With r2SCAN meta-GGA, we obtain for Zn on In's site at the coherent twin boundary on (111) in InAs in F-43m (a rotation twin, charge -1) a Bader charge of Zn at the site nearest the fault plane of 0.62 e, a d_min(Zn–X) at the site nearest the fault plane, X = any neighboring atom of 2.489 Å, a Bader charge of Zn far from the fault of 0.61 e and a distance between Zn and its closest neighboring atom, far from the fault of 2.486 Å.
Calculations on a K substitutional on Zn in zinc oxide (ZnO) (charge -1, atom: Zn with 4 O at 1.98 to 2.04 Å, 5.0 Å from the defect) with r2SCAN meta-GGA yield a QTAIM atomic charge of Zn in the ground state of 1.30 e and a Zn Bader charge variation ΔQ with respect to the perfect lattice of 0.03 e.
Calculations on gallium-site mercury (Hg_Ga) in monoclinic indium gallium zinc oxide (InGaZnO4) in P2/m, monoclinic (Ga and Zn ordered in rows, charge -1) with r2SCAN meta-GGA yield an average Bader charge of 3 Zn atoms 3.4 Å from the defect center of 1.32 e, an average Bader charge of 2 Ga atoms 3.4 Å from the defect center of 1.91 e, a Bader charge of one In atom 3.7 Å from the defect center of 1.94 e and an average Bader charge of 3 O atoms 4.1 Å from the defect center of -1.31 e.
Calculations on Zn migration by the interstitial mechanism in TiSi2 in Fddd (axes a < b < c) with r2SCAN meta-GGA yield a zinc Bader net charge in the minimum-energy state of -0.87 e, a μ(Zn) in the lowest-energy state of 0.0 Bohr magnetons, a ground-state relaxation volume of 19.9 Å^3, a nearest zinc-silicon separation in the lowest-energy state of 2.18 Å and a nearest zinc-titanium separation in the lowest-energy state of 2.59 Å.
Calculations on Zn on Sn's site next to a vacancy of O in rutile SnO2 in P42/mnm (charge 0, atom: Zn with 5 O at 1.96 to 2.10 Å, part of the defect) with r2SCAN meta-GGA yield a QTAIM atomic charge of Zn in the ground state of 1.38 e.
Calculations on a Zn atom (in ClZn; bonded to Cl, and to 3 Cu of the surface) of reacted ZnCl2 (split into ClZn (on Cu) and Cl (on Cu)) on clean Cu(111) surface (coverage 1.14 per nm²) with r2SCAN on r2SCAN+rVV10 geometries (remark: other products may be lower) yield a Q_Bader of Zn (ground state) of 0.59 e, a Bader charge on Zn in the core-hole state, including the charge of the hole of 0.84 e and a Bader electrons gained by the adsorbate upon core-hole creation (overestimates the charge transfer) of 0.77.
Calculations on lone Zn adatom on a suspended h-BN sheet, one layer thick, with one SW defect (where it lands from above) with r2SCAN+rVV10 (remark: the atom heals the defect) yield a net atomic charge of Zn from Bader analysis of 0.02 e, a μ_Zn (Hirshfeld) of 0.00 Bohr magnetons, a net magnetic moment (spin) of 0 Bohr magnetons, a shortest Zn-B distance of 3.48 Å and a shortest Zn-N distance of 3.50 Å.
With r2SCAN meta-GGA, we obtain for sp²-bonded amorphous BN with a single Zn interstitial (charge +2, mean over cells' lowest sites) (remark: the glass is a bond-switching model) a net atomic charge of Zn from Bader analysis of 1.16 e and a net magnetic moment (spin) of 0 Bohr magnetons.
With r2SCAN meta-GGA, we obtain for one excess Zn atom in hydrogenated a-SiN at 20 at.% H (charge 0, mean over cells) (remark: the glass is a bond-switching model) a Q_Bader(Zn) at the saddle point of the migration path of 0.85 e, a total spin magnetic moment at the top of the migration barrier of 0 Bohr magnetons, a shortest interatomic distance to Zn at the migration transition state of 1.76 Å and a strain energy of the glass at the transition state of migration of 4.94 eV.
With r2SCAN meta-GGA, we obtain for titanium-site zinc (Zn_Ti) in tetragonal Ti-Al compound TiAl3 in I4/mmm, tetragonal a q_Bader(Zn) of -0.47 e, a local magnetic moment on Zn of 0.0 Bohr magnetons, a defect relaxation volume of 1.1 Å^3 and a minimum Zn-Al distance of 2.71 Å.
Calculations on the zinc-fluorine pair (Zn_Al–F_O) in corundum (Al2O3) (charge 0, atom: Zn with 5 O at 1.89 to 2.22 Å and 1 F at 2.36 Å, part of the defect) with r2SCAN meta-GGA yield a QTAIM atomic charge of Zn in the ground state of 1.35 e.
Calculations on substitutional Zn solute on the Al site at a coherent (111) twin boundary in cubic Al in Fm-3m, cubic with r2SCAN (VASP) yield a Bader charge of Zn at the site nearest the fault plane of -0.6 e, a distance from Zn on the site closest to the fault plane to its nearest Al neighbor of 2.814 Å, an off-site shift Δr(Zn) at the site closest to the fault of 0.00 Å, a Bader charge of Zn far from the fault of -0.5 e, a shortest Zn–Al bond length far from the fault of 2.813 Å and a distance of the Zn atom from its ideal site in the bulk-like region far from the fault of 0.00 Å.
With r2SCAN meta-GGA, we obtain for zinc interstitial migration in cubic tungsten nitride (WN) in Pm-3m, cubic a Bader charge on Zn at the saddle point of -0.17 e, a transition-state zinc magnetic moment of 0.0 Bohr magnetons, a relaxation volume at the saddle point of 16.4 Å^3, a shortest Zn-W interatomic distance at the saddle point of 2.34 Å and a shortest Zn-N interatomic distance at the saddle point of 2.87 Å.
Calculations on (111) cleavage through a layer of substitutional Zn on Si sites in cubic Si in Fd-3m, cubic (1.95 Zn per nm² or 1 per 4 primitive cells of the plane, neutral cell, cut between atomic planes 2.36 Å apart, with Zn on the relaxed surface after cleaving) with r2SCAN meta-GGA yield a q_Bader(Zn) of 0.21 e, a minimum Zn-Si distance of 2.332 Å and a height h_Zn above the highest host surface atom of -0.71 Å.
Calculations on an extra Zn atom in amorphous CaMgSi2O6 (charge +2, mean over cells) with r2SCAN meta-GGA (remark: a learned potential made the glass) yield a Bader atomic charge of Zn at the migration starting point of 1.35 e, a M_tot at the migration IS of 0 Bohr magnetons, a nearest-neighbor distance of Zn in the initial state of migration of 1.92 Å and a lattice strain energy of the amorphous network before the migration jump of 3.48 eV.
With r2SCAN+rVV10, we obtain for a lone Zn atom on a free-standing graphene membrane with a divacancy, 4 of its perimeter carbon atoms being replaced by O (where it lands) a net atomic charge of Zn from Bader analysis of 0.04 e, a μ_Zn (Hirshfeld) of 0.00 Bohr magnetons, a net magnetic moment (spin) of 0 Bohr magnetons and a shortest Zn-O distance of 3.42 Å.